Calculations on the (0 1 0) face of Sr₂As₇I [P2₁/m] with DFT-r2SCAN yield a surface energy γ of 0.21 J m⁻².
Calculations on Ga₄SnO₈ [C2/m] with r2SCANh yield a formation enthalpy of -2.05 eV per atom.
With r2SCAN+rVV10, we obtain for Cd₃₁CmAsTe₂₃S₈ [Cm] a mass density of 5.69 g/cm^3, an energy relative to the most stable decomposition products of 42 meV atom⁻¹ and a cohesive energy of the solid of 2.63 eV per atom.
With r2SCAN+rVV10, we obtain for the (0 0 1) face of Ba₂Nb₂O₇ [Pnma] a surface energy γ of 0.45 J m⁻².
With DFT-r2SCAN, we obtain for the (1 1 8) face of TaC [I4/mmm] a work function of 3.61 eV. Experiment gives TaC (Fm-3m) a work function of 3.8 eV.
Calculations on CsHf2N3 [R-3m] with DFT-r2SCAN yield a formation enthalpy of -1.42 eV per atom.
With DFT-r2SCAN, we obtain for Mn₉Cu₂Al₅ [P4mm] a modulus of rigidity (G) of 68 GPa and an E-modulus of 157 GPa.
Calculations on Na₂MoO₄ [Fd3̄m] with r2SCANh yield a formation enthalpy of -2.22 eV per atom. Measurements on Na2MoO4 (Fd-3m) find a formation enthalpy of -1465 kJ/mol (298 K).